First-principles data

r2SCAN+rVV10 gives the band of the bend of OH bonded to Si (mixed with the motion of the slab's own bonds; the lower in wavenumber of 2 such; one mode per cell) at the reacting site after the step O-HfBr3* + NH3 → O-HfBr2(NH2)* + HBr (earlier: HfBr4 binds at O-H and loses Br as HBr) on α-cristobalite SiO2(101) surface with 4.9 single silanol groups per nm² (cell area 1.6 nm²) (remark: not checked against measurements; the product may have lower forms; less sure, as it couples to atoms that were held) an infrared intensity (per cell, field normal to the surface) of 97 km/mol.